{"compound": "InAlScTe4", "space_group": "Imma", "method": "BEEF-vdW", "DOS near E_F (about ±0.4 eV) [states/eV per atom]": 0.379}
{"compound": "Ga2PdPt3Y2", "space_group": "P3m1", "system": "neutral Ga_Pd defect, 32-atom cell, from the pure elements", "method": "HSE06", "remark": "doubtful: it includes the strain energy of another functional's geometry", "defect formation energy [eV]": 0.6}
{"compound": "ScLiK2Cl6", "space_group": "I4/m", "system": "(1 0 0) surface, 10.3 Å film", "method": "HSE06", "theoretical smallest valence-to-conduction band gap at the same k-point [eV]": 4.937}
{"compound": "AlCa2Sr", "space_group": "P4mm", "system": "(1 1 0) surface, 5.4 Å film", "method": "r2SCAN+rVV10", "γ_surf [J/m²]": 0.6}